Formula  Space group  System  Functional  Remark  Result
cubic perovskite HgCsF₃  -  +1.2% biaxial strain parallel to (001)  HSE06@PBE  -  computed Eg 2.51 eV
GeSi₃O₈  Cmmm, #65  -  PBE  -  formation energy -2.35 eV/atom
hcp Ru  P63/mmc  -  LDA+SOC  doubtful  near-Fermi-level density of states (DOS, window half-width ≈ 0.2 eV) 0.790 states/eV per atom
Ni₂PtFe  R3̄m, #166  +0.5% uniaxial deformation along [0001]  PBEsol  -  magnetic moment per atom 1.05 μ_B/atom
thortveitite-type Mg2As2O7  C2/m  -1.5% biaxial strain in the (010) plane  PBE  -  computed minimum direct band gap 3.280 eV
Mg3Sb2P4  P-43m  +1.2% biaxial strain in the (001) plane  r2SCAN  -  near-Fermi-level density of states (DOS, window half-width ≈ 0.2 eV) 0.202 states/eV per atom; E_strain 1.344 meV atom⁻¹; average in-plane stress (σxx + σyy)/2 (tensile > 0) 0.748 GPa
TaCu  P4/nmm  -  EAM (force field)  doubtful: it relaxed to a cell whose proportions differ from the given one's by over 8%  arithmetic mean of the Voigt and Reuss shear moduli 30.29 GPa; Hill-averaged Young's modulus 83.34 GPa; C11 116.9 GPa; C12 111.1 GPa; C13 101.9 GPa; C33 145.7 GPa
AlGa₂In₃Sb₆  P3m1, #156  P3m1 chemical order, 25% hetero-pairs  PBEsol  -  E_rel (reference: P3m1 ordering, 0% unlike pairs) 1.139 meV atom⁻¹
SnMg₂GeO₆  R3, #146  +2.25% [11̄00]/[0001] shear strain  LDA  -  computed Eg 3.36 eV
NbTi₂ZrSi₈  Pm, #6  -1% uniaxial deformation along [100]  r2SCAN  -  maximum first-shell bond length around niobium 2.899 Å; strain averaged over the two transverse directions 0.289 %
ScLaS₃  Pnma, #62  biaxially strained by -2.25% in the (010) plane, cell otherwise fixed  PBE  -  CBM effective mass 0.51 m_0
YSbTe₄  P6̄m2, #187  at a pressure of 1.5 GPa  PBE  -  cell volume per atom 32.4 Å³/atom